Simulation summary

According to DFT-PBEsol, Zn4Al3GaAs4O4 in P1 has a polycrystalline shear wave velocity of 2.673 km/s and an elastic Debye temperature θD of 351.6 K.